First-principles data

compound  symmetry  case  functional  result
Ga₅AlN₆  Cm, monoclinic  -  RPBE  enthalpy of formation -0.61 eV/atom
WMoO6  Amm2  +2% biaxial strain in the (001) plane, other dimensions held  r2SCAN  frequency of the lowest Γ-point optical mode (negative values denote imaginary frequencies) -146.7 1/cm